DFT results

We ran GGA-PBE on Ta₁₀NbV intermetallic (C2/m, #12) and found that its density of states N(E) averaged over approximately E_F ± 0.4 eV is 1.336 states/eV per atom. We ran GGA-PBEsol on V substituting for W (site 1 of 2) in TaW2Mo2C5 (P3m1) (1 in 8) and found that its density of states N(E) averaged over approximately E_F ± 0.4 eV is 0.337 states/eV per atom. When CaF2-type cobalt disilicide is calculated with revTPSS, the density of states N(E) averaged over approximately E_F ± 0.4 eV is 0.358 states/eV per atom. When Sbᵢ⁰ in lithium antimonide (LiSb) (P4/mmm, #123) (32-atom cell) is calculated with GGA-PBEsol, the density of states N(E) averaged over approximately E_F ± 0.4 eV is 0.336 states/eV per atom. When Sb substituting for Te in CoNiTe2 (P-3m1) (8.33% Sb) is calculated with LDA, the density of states N(E) averaged over approximately E_F ± 0.4 eV is 0.828 states/eV per atom. When a neutral Ag vacancy (site 2 of 2) in Ag (C2/m) (27-atom cell) is calculated with SCC-DFTB (tight binding), the density of states N(E) averaged over approximately E_F ± 0.4 eV is 0.330 states/eV per atom. We ran WC on sodium aluminum silicide (NaAlSi) (P4/nmm, #129) (remark: doubtful: the average over energy may be far from the value at the Fermi level itself, and can even change the other way) and found that its density of states N(E) averaged over approximately E_F ± 0.4 eV is 0.148 states/eV per atom. When epsilon-tantalum nitride (P6̄2m, #189) is calculated with rev-vdW-DF2, the density of states N(E) averaged over approximately E_F ± 0.4 eV is 0.103 states/eV per atom. When hafnium titanium selenide (HfTiSe₄) (P3̄m1, #164) is calculated with rev-vdW-DF2, the density of states N(E) averaged over approximately E_F ± 0.4 eV is 0.233 states/eV per atom. We ran r²SCAN on V_N⁰ (next to 3 Hf, 1 Ti and 2 Zr) in hafnium zirconium titanium nitride (Hf₃ZrTi₂N₆) (P1̄, #2) (24-atom cell) and found that its density of states N(E) averaged over approximately E_F ± 0.4 eV is 0.373 states/eV per atom. When Al3B4N6P (Imm2) is calculated with GGA-PBE, the density of states N(E) averaged over approximately E_F ± 0.4 eV is 0.077 states/eV per atom. We ran LDA on a neutral O interstitial in tetragonal WSi2 (I4/mmm) (27-atom cell) and found that its density of states N(E) averaged over approximately E_F ± 0.4 eV is 0.193 states/eV per atom. When P_C (site 2 of 2) in Si₄C₃Ge (P4̄m2, #115) (1 in 12) is calculated with r²SCAN (remark: doubtful), the density of states N(E) averaged over approximately E_F ± 0.4 eV is 0.162 states/eV per atom. When NbRu₃ intermetallic (P4/mmm, #123) (under -1.6% of biaxial strain in the (001) plane) is calculated with GGA-PBEsol, the density of states N(E) averaged over approximately E_F ± 0.4 eV is 1.065 states/eV per atom. We ran GGA-PBEsol on Ti_Ni (site 5 of 8) in Ni₈GeSi₃ (Pm, #6) (1 in 16) and found that its density of states N(E) averaged over approximately E_F ± 0.4 eV is 0.536 states/eV per atom. When Heusler TiRu2Al (Fm-3m) is calculated with GGA-PBEsol (remark: doubtful), the density of states N(E) averaged over approximately E_F ± 0.4 eV is 0.727 states/eV per atom.